1. TaWS4 (P-6m2), As substituting for S (next to 3 Ta), 1 in 16: rev-vdW-DF2 a 3.243 Å, c 12.41 Å, mean dopant–neighbour distance over the 3 closest atoms 2.626 Å, relative change in volume per atom 0.673 %
2. YCI, Te substituting for I in a sheet, 1 in 8: DFT-PBE a 3.924 Å, lattice constant b 7.274 Å, thickness excluding van der Waals radii 6.966 Å, mean dopant–neighbour distance over the 3 closest atoms 3.014 Å, ΔA_atom/A_atom 0.132 %